{"formula": "rhombohedral ordered HgSe0.5Te0.5", "sg": "R3m, no. 160", "case": "(11-20)-oriented surface, 9.1 Å slab", "xc": "GGA-PBEsol", "remark": "doubtful: it includes the strain energy of another functional's geometry", "surface energy [J/m²]": 0.16}
{"formula": "orthorhombic Nb3O8Ti", "sg": "Cmmm, no. 65", "case": "(010)-oriented surface, 6.9 Å slab", "xc": "MACE-MPA-0 (machine-learned potential)", "surface energy [J/m²]": 0.54}
{"formula": "MgCd4Te5", "sg": "Imm2", "case": "(100) surface, 4.7 Å film", "xc": "MACE-MPA-0 (machine-learned potential)", "surface energy [J/m²]": 0.17}
{"formula": "tetragonal ordered Rb0.5K0.5Cl", "sg": "P4/mmm, no. 123", "case": "(110)-oriented surface, 9.4 Å slab", "xc": "DFT-LDA", "surface energy [J/m²]": 0.17}
{"formula": "scandium aluminate perovskite", "case": "(001)-oriented surface, 4.9 Å slab", "xc": "rigid-ion Morse (force field)", "surface energy [J/m²]": 2.11}
{"formula": "tetragonal AsNaZn", "sg": "P4/nmm, no. 129", "case": "(100)-oriented surface, 4.1 Å slab", "xc": "PET-OMAD-S+D3(BJ) (machine-learned potential)", "surface energy [J/m²]": 0.84}
{"formula": "orthorhombic Mo4Ta", "sg": "Fmmm, no. 69", "case": "(010)-oriented surface, 9.1 Å slab", "xc": "PW91", "remark": "doubtful: it includes the strain energy of another functional's geometry", "surface energy [J/m²]": 2.79}
{"formula": "ThOS", "sg": "P4/nmm", "case": "(100) surface, 3.9 Å film", "xc": "GGA-PBEsol", "surface energy [J/m²]": 0.73}